Calculated properties

According to v2-sregTM, MgZr<sub>2</sub>Al [I4/mmm] has an electronic DOS in a window of about ±0.4 eV centered on the Fermi energy of 0.861 states/eV per atom.
At the r²SCAN+SOC level, Al substituting for Zn in RuCu3Zn4 [P4/mmm] (1 in 16) shows an electronic DOS in a window of about ±0.4 eV centered on the Fermi energy of 0.358 states/eV per atom.
According to HSE06, a boron dopant on a nitrogen site (BN) (next to 6 Mo) in NbMo<sub>2</sub>CrN<sub>4</sub> [P3m1] (1/16 substitution) has an electronic DOS in a window of about ±0.4 eV centered on the Fermi energy of 0.363 states/eV per atom.
At the optB88-vdW level, Nb<sub>10</sub>AgAu [C2/m] shows an electronic DOS in a window of about ±0.4 eV centered on the Fermi energy of 0.956 states/eV per atom.
According to r²SCAN+SOC, RhCu<sub>7</sub> [Fm-3m] has an electronic DOS in a window of about ±0.4 eV centered on the Fermi energy of 0.467 states/eV per atom.
At the r²SCAN+SOC level, a tin dopant on a germanium site (SnGe) (3-fold site) in Ca<sub>3</sub>Pt<sub>2</sub>Rh<sub>2</sub>Ge<sub>4</sub> [C2/m] (1/12 substitution) shows an electronic DOS in a window of about ±0.4 eV centered on the Fermi energy of 0.383 states/eV per atom.
At the HISS level, the neutral platinum vacancy (VPt) (5-fold site) in LuPt<sub>2</sub>Si<sub>2</sub> [P4/nmm] (30-site supercell) shows an electronic DOS in a window of about ±0.4 eV centered on the Fermi energy of 0.365 states/eV per atom.
According to HSE06, neutral cobalt on the iridium site (CoIr) in Sc<sub>4</sub>IrCo<sub>2</sub> [R-3m] (28-site supercell) has an electronic DOS in a window of about ±0.4 eV centered on the Fermi energy of 0.521 states/eV per atom.
At the HSE06 level, a silver dopant on a gold site (AgAu) (site 3 of 4) in Au<sub>4</sub>Ga<sub>3</sub>Sb<sub>3</sub> [P3m1] (1/12 substitution) shows an electronic DOS in a window of about ±0.4 eV centered on the Fermi energy of 0.308 states/eV per atom.
According to TASK, a zirconium dopant on a vanadium site (Zr<sub>V</sub>) in karelianite (vanadium sesquioxide) (1/16 substitution) has an electronic DOS in a window of about ±0.4 eV centered on the Fermi energy of 0.557 states/eV per atom, a degree of spin polarisation around E<sub>F</sub> of 100 %, a cell spin magnetic moment of 31 Bohr magnetons and a largest local magnetic moment (spin contribution) of 2.109 Bohr magnetons.
According to HSE06, Ga substituting for Co in Co2ZrSi2 [I4/mmm] (1 in 10) has an electronic DOS in a window of about ±0.4 eV centered on the Fermi energy of 0.331 states/eV per atom.
According to HSE06, IrPtNi<sub>2</sub>Al<sub>4</sub> [Cm] has an electronic DOS in a window of about ±0.4 eV centered on the Fermi energy of 0.305 states/eV per atom.